Computed values

Q: What does r²SCAN give for Ba₂GaTaO₆ in Fm3̄m, #225?
A: The shear modulus is 93 GPa and the Young's modulus is 236 GPa.

Q: What does r²SCAN give for Ta₄Mo₃S₁₄ in R3, #146?
A: The shear modulus is 28 GPa and the Young's modulus is 68 GPa.

Q: What does r²SCAN give for Sr₇Ag₂₄BeF₄₈ in P1, #1?
A: The shear modulus is 11 GPa and the Young's modulus is 31 GPa.

Task: estimate the r²SCAN result for Cs4TeO5 in C2.
Answer: shear modulus 11 GPa and Young's modulus 28 GPa

Q: What does r²SCAN give for Hf5Pd3 in P4/mmm?
A: The shear modulus is 51 GPa and the Young's modulus is 137 GPa.

Q: What does r²SCAN give for Mo₂AlB₂ in I4̄m2, #119?
A: The shear modulus is 170 GPa and the Young's modulus is 417 GPa.

Task: estimate the r²SCAN result for Fe₂OsAlGe₂ in I4mm, #107.
Answer: shear modulus 86 GPa and Young's modulus 215 GPa

Q: What does r2SCAN+rVV10 give for SrGaSbO in Pnma, #62?
A: The shear modulus is 19 GPa and the Young's modulus is 50 GPa.

Q: What does r2SCAN+rVV10 give for ZrSi3S8 in P21/c?
A: The shear modulus is 14 GPa and the Young's modulus is 35 GPa.

Task: estimate the r²SCAN result for Sr₇H₁₂Br₂ in P6̄, #174.
Answer: shear modulus 28 GPa and Young's modulus 68 GPa

Task: estimate the r²SCAN result for PaFeRu2 in I4/mmm.
Answer: shear modulus 34 GPa and Young's modulus 95 GPa

Task: estimate the r²SCAN result for Mg₃BiN in P6₃/mmc, #194.
Answer: shear modulus 48 GPa and Young's modulus 118 GPa